LDA predicts that neutral antisite Te on the S sublattice (TeS) (site 4 of 5) in Hf<sub>2</sub>S<sub>5</sub>Te<sub>3</sub>Zr<sub>2</sub> (No. 1) (pure-element reservoirs, 24-atom supercell) (remark: doubtful: it includes the strain energy of another functional's geometry) has a formation enthalpy of 1.20 eV.

AM05 predicts that In on the Al site (InAl) (site 3 of 3) in Al<sub>3</sub>GaN<sub>6</sub>Sc<sub>2</sub> (No. 99) (1 of 12 replaced) has a theoretical largest spacing between adjacent energy levels near the Fermi level of 0.672 eV and a theoretical E<sub>LUMO</sub> − E<sub>HOMO</sub> of 0.672 eV.

r2SCAN predicts that a (001) slab of Au<sub>2</sub>Nb (No. 63) (12.0 Å slab) has a work function φ of 4.85 eV.

MACE-MPA-0 (machine-learned potential) gives N on the O site (NO) (site 7 of 9) in LuO<sub>3</sub>Y (No. 8) (1 of 18 replaced) a substitution energy of 4.92 eV.

SOGGA predicts that a neutral Ag-on-Au antisite (next to 6 Ag, 4 Au and 2 Ga) in Au5Ag6Ga (C2/m) (36-atom cell) has a N(E) within ~0.4 eV of E<sub>F</sub> of 0.294 states/eV per atom.

LDA predicts that a (010) slab of Au<sub>8</sub>CuGe<sub>2</sub> (No. 12) (10.6 Å slab) (remark: doubtful: it includes the strain energy of another functional's geometry) has a surface energy σ of 1.44 J/m2.

LDA gives a (100) slab of orthorhombic perovskite scandium orthoaluminate (5.2 Å slab) an E<sub>vac</sub> − E<sub>CBM</sub> of 3.16 eV.

PBEsol predicts that a (11-20) slab of CdMgTe<sub>5</sub>Zn<sub>3</sub> (No. 160) (4.4 Å slab) has a surface energy σ of 0.26 J/m2.

PBEsol predicts that the (11-20) surface of Mg2Zn3Se4Te (R3m) (8.2 Å film) has an E<sub>vac</sub> − E<sub>CBM</sub> of 3.73 eV.

SG4 gives In4P2AsSb (Amm2) (remark: doubtful: it includes the strain energy of another functional's geometry) an E<sub>form</sub> of -0.08 eV/atom.

HSE06 gives N on the O site (NO) in ClH<sub>2</sub>LiO (No. 51) (1 of 8 replaced) a theoretical E<sub>LUMO</sub> − E<sub>HOMO</sub> of 3.552 eV, a net magnetic moment of the simulation cell (spin only) of 1 Bohr magnetons and a largest single-site spin moment (m<sub>max</sub>) of 0.629 Bohr magnetons.

mTASK predicts that a (100) slab of Al<sub>2</sub>B<sub>2</sub>Mn<sub>3</sub> (No. 65) (7.1 Å slab) (remark: doubtful) has a work function φ of 3.69 eV.

HSE06 gives the (11-20) surface of In3AlN3P (P3m1) (7.1 Å film) (remark: doubtful: it includes the strain energy of another functional's geometry) a surface energy σ of 0.55 J/m2.

HSE06 predicts that Cu on the Co site (CuCo) in BCo<sub>6</sub>Zr<sub>2</sub> (No. 225) (1 of 24 replaced) (remark: doubtful: the cell isn't fully relaxed) has a N(E) within ~0.4 eV of E<sub>F</sub> of 0.276 states/eV per atom, a degree of spin polarisation around E<sub>F</sub> of -11.54 %, a net magnetic moment of the simulation cell (spin only) of 21.32 Bohr magnetons and a largest single-site spin moment (m<sub>max</sub>) of 1.599 Bohr magnetons.

r2SCAN gives a (010) slab of Ba<sub>2</sub>CaF<sub>6</sub> (No. 71) (8.9 Å slab) an ionization potential of 6.70 eV.

mBEEF predicts that Sn on the Ru site (SnRu) in B2 ruthenium monoaluminide (1 of 16 replaced) has a substitution energy of 1.04 eV.